* Ba3PbS2O10 (Cm): PW91 energy of mixing from Pb2SO5 and Ba2SO5 in the C2/m structure -48.56 meV/atom